Simulation summary

[rev-vdW-DF2] spinel Ga2O4Zn, zirconium atom occupying a gallium lattice site, 1/8 substitution (remark: doubtful: it includes the strain energy of another functional's geometry): substitution energy = -2.2 eV
[r²SCAN] Cu2HfIn2Ni2Ti (space group P-4m2), thallium atom occupying an indium lattice site (site 1 of 2), 1/8 substitution: substitution energy = 1.0 eV
[r²SCAN-L] Al5HfNi (space group P4/mmm), scandium atom occupying a hafnium lattice site, 1/4 substitution (remark: doubtful: it includes the strain energy of another functional's geometry): substitution energy = -0.5 eV
[PBEsol] delta-AuSn (space group P63/mmc), tungsten atom occupying a gold lattice site, 1/16 substitution: substitution energy = 2.5 eV
[PET-OMat-S+D3(BJ) (machine-learned potential)] chalcopyrite As2CdGe, antimony atom occupying an arsenic lattice site, 1/16 substitution: substitution energy = 0.4 eV
[r²SCAN] TiPd2 (space group I4/mmm), Cu substituting for Ti, 1 in 9: substitution energy = 1.7 eV
[r²SCAN+D3(BJ)-ATM] Hf2LaNaO6 (space group Imm2), zirconium atom occupying a hafnium lattice site, 1/8 substitution (remark: doubtful: it includes the strain energy of another functional's geometry): substitution energy = 0.3 eV
[BEEF-vdW] Cu2MgO8V2 (space group C2/m), niobium atom occupying a vanadium lattice site, 1/4 substitution (remark: not the ground state; doubtful: it includes the strain energy of another functional's geometry): substitution energy = -1.1 eV
[r²SCAN+SOC] Ir3VY2 (space group R-3m), tantalum atom occupying a vanadium lattice site, 1/4 substitution: substitution energy = -0.2 eV
[r²SCAN] Ba2MgO6Sb (space group Fm-3m), bismuth atom occupying an antimony lattice site, 1/4 substitution (remark: doubtful): substitution energy = 3.0 eV
[LDA] Ag3CaGa2 (space group P6/mmm), silicon atom occupying a gallium lattice site, 1/12 substitution (remark: doubtful: it includes the strain energy of another functional's geometry): substitution energy = 0.4 eV
[PBEsol] BTe4Zr4 (space group C2/m), selenium atom occupying a tellurium lattice site (4-fold site), 1/12 substitution: substitution energy = -0.7 eV
[rVV10] Hf3Se9TeV2 (space group P3m1), bismuth atom occupying a vanadium lattice site (next to 6 Se), 1/6 substitution: substitution energy = 1.1 eV
[PBEsol] In6Pd5 (space group C2/m), silver atom occupying a palladium lattice site (site 3 of 3), 1/15 substitution (remark: doubtful): substitution energy = 1.0 eV
[PBEsol] ceria (CeO2) (space group Fm-3m), C substituting for O, 1 in 32: substitution energy = 8.7 eV
[SevenNet-l3i5 (machine-learned potential)] V5S8 (space group C2/m), Rh substituting for S (site 1 of 3), 1 in 16: substitution energy = 2.1 eV